DFT results

ordered HgS0.5Se0.5 (P3m1, No. 156), -3.6% biaxial strain parallel to (0001); DFT-PBE; total energy per atom referenced to zero strain 19.01 meV/atom; average in-plane stress (tensile positive) -2.884 GPa
Na3Cl2Br (I4/mmm, No. 139), +2% biaxial strain parallel to (110); DFT-PBEsol; total energy per atom referenced to zero strain 2.323 meV/atom; average in-plane stress (tensile positive) 1.027 GPa
Sr3HfTiO7 (I4mm, No. 107), uniaxial [001] strain of -1.5%; MACE-MPA-0 (machine-learned potential); total energy per atom referenced to zero strain 2.152 meV/atom; σ_uniaxial (tensile > 0) -3.291 GPa
ScBi2FeO6 (R3), -0.5% biaxial strain in the (0001) plane; CHGNet 0.3.0 (machine-learned potential); total energy per atom referenced to zero strain 0.397 meV/atom; average in-plane stress (tensile positive) -0.976 GPa
delafossite LaCuO2, +1.5% biaxial strain parallel to (0001); DFT-r2SCAN; total energy per atom referenced to zero strain 4.259 meV/atom; average in-plane stress (tensile positive) 2.473 GPa
CdNi2Br6, 2D form, in-plane uniaxial ε = +2%, ⊥ shortest lattice translation; MACE-MPA-0 (machine-learned potential); total energy per atom referenced to zero strain 1.672 meV/atom; in-plane uniaxial stress (+ tensile, − compressive) 0.624 N/m
wurtzite cadmium(II) telluride, -0.5% biaxial strain parallel to (0001); DFT-PBEsol; total energy per atom referenced to zero strain 0.521 meV/atom; average in-plane stress (tensile positive) -0.373 GPa
ordered W0.5Mo0.5S1.5Te0.5 (P3m1, No. 156), +3% biaxial strain in (0001), no Poisson relaxation; PBE+D3(BJ); total energy per atom referenced to zero strain 25.34 meV/atom; average in-plane stress (tensile positive) 6.913 GPa
RuNiSi2 (P21, No. 4), +1% biaxial strain parallel to (001); MACE-MPA-0 (machine-learned potential); total energy per atom referenced to zero strain 2.219 meV/atom; average in-plane stress (tensile positive) 2.861 GPa
Hf2NbTiO8 (P-42m, No. 111), uniaxial [001] strain of -0.8%; MACE-MPA-0 (machine-learned potential); total energy per atom referenced to zero strain 0.801 meV/atom; σ_uniaxial (tensile > 0) -2.964 GPa
AgAl (R-3m, No. 166), uniaxial [1-100] strain of -2%; MACE-MPA-0 (machine-learned potential); total energy per atom referenced to zero strain 1.226 meV/atom; σ_uniaxial (tensile > 0) -1.195 GPa
W2MoSi6 (C222, No. 21), uniaxial [100] strain of +1.5%; DFT-PBE; total energy per atom referenced to zero strain 3.371 meV/atom; σ_uniaxial (tensile > 0) 5.221 GPa
rhombohedral elemental antimony, +1.2% biaxial strain parallel to (0001); DFT (LDA); total energy per atom referenced to zero strain 2.534 meV/atom; average in-plane stress (tensile positive) 1.214 GPa
Cd6SSe5 (P3m1, No. 156), applied [0001]–[11-20] shear of +3.38%; Stillinger-Weber (force field); total energy per atom referenced to zero strain 2.934 meV/atom; shear stress 1.019 GPa
ordered W0.5Mo0.5Te2 (P-6m2, No. 187), uniaxial [1-100] strain of +1.6%; vdW-DF-cx; total energy per atom referenced to zero strain 2.737 meV/atom; σ_uniaxial (tensile > 0) 2.010 GPa
MgZnSn2O6 (R3), +1.5% biaxial strain in the (0001) plane, other dimensions held; DFT-PBEsol; total energy per atom referenced to zero strain 6.520 meV/atom; average in-plane stress (tensile positive) 5.946 GPa
ordered ZnS0.5Se0.5 (P-4m2, No. 115), +0.75% biaxial strain parallel to (110); PET-OMat-S (machine-learned potential); total energy per atom referenced to zero strain 0.618 meV/atom; average in-plane stress (tensile positive) 0.601 GPa
H2CdO2, 2D form, both in-plane lattice constants changed by +1%; DFT-PBEsol; total energy per atom referenced to zero strain 0.586 meV/atom; average in-plane stress σ_2D (+ tensile, − compressive) 0.672 N/m
HfSTe, 2D form, both in-plane lattice constants changed by -0.5%; MACE-MPA-0 (machine-learned potential); total energy per atom referenced to zero strain 0.411 meV/atom; average in-plane stress σ_2D (+ tensile, − compressive) -0.313 N/m
Ba2AgSb (Fm-3m, No. 225), +1.5% biaxial strain parallel to (001); DFT-PBEsol; total energy per atom referenced to zero strain 3.158 meV/atom; average in-plane stress (tensile positive) 0.975 GPa
ordered W0.5Mo0.5SeTe (P-6m2, No. 187), +1% biaxial strain parallel to (0001); MACE-MPA-0+D3(BJ) (machine-learned potential); total energy per atom referenced to zero strain 2.168 meV/atom; average in-plane stress (tensile positive) 1.557 GPa
SnGe4Si (Imm2), -2% biaxial strain in the (001) plane; DFT-PBE (remark: doubtful); total energy per atom referenced to zero strain 6.828 meV/atom
ordered GaP0.8As0.2 (R3m, No. 160), applied [0001]–[1-100] shear of +3%; GFN1-xTB (tight binding); total energy per atom referenced to zero strain 2.069 meV/atom; shear stress 0.960 GPa
HfSiC2 (P63mc, No. 186), +1% biaxial strain parallel to (0001); PET-OMAD-S (machine-learned potential); total energy per atom referenced to zero strain 2.472 meV/atom; average in-plane stress (tensile positive) 2.987 GPa
rock-salt LaAs (Fm-3m), +1.5% biaxial strain in the (001) plane; vdW-DF-cx; total energy per atom referenced to zero strain 6.812 meV/atom; average in-plane stress (tensile positive) 2.506 GPa
TiVSnS6, sheet, -1% biaxial strain in its plane; PET-OMat-S (machine-learned potential); total energy per atom referenced to zero strain 1.786 meV/atom; average in-plane stress σ_2D (+ tensile, − compressive) -0.837 N/m
ordered SnSe0.25Te0.75 (P4/mmm, No. 123), -1.5% biaxial strain parallel to (001); PET-OMat-S (machine-learned potential); total energy per atom referenced to zero strain 5.010 meV/atom; average in-plane stress (tensile positive) -1.759 GPa
MgLaHg2 (Fm-3m, No. 225), uniaxial [110] strain of +2%; PET-OMat-S (machine-learned potential); total energy per atom referenced to zero strain 1.170 meV/atom; σ_uniaxial (tensile > 0) 0.753 GPa
orthorhombic tridymite (silicon dioxide) (C2221, No. 20), uniaxial [100] strain of +1.6%, laterally clamped; non-SCC DFTB (tight binding); total energy per atom referenced to zero strain 0.677 meV/atom; σ_uniaxial (tensile > 0) 0.998 GPa
CuZr (Cm, No. 8), -1% biaxial strain parallel to (001); EAM (force field) (remark: doubtful: it relaxed to a cell whose proportions differ from the given one's by over 8%); total energy per atom referenced to zero strain 3.004 meV/atom; average in-plane stress (tensile positive) -2.587 GPa
MgMnSe2 (Cm, No. 8), +0.5% biaxial strain parallel to (001); PET-OMat-S+D3(BJ) (machine-learned potential); total energy per atom referenced to zero strain 0.231 meV/atom; average in-plane stress (tensile positive) 0.287 GPa
nickel monoxide (R-3m, No. 166), uniaxial [11-20] strain of +1.5%; rigid-ion Morse (force field); total energy per atom referenced to zero strain 1.788 meV/atom; σ_uniaxial (tensile > 0) 4.140 GPa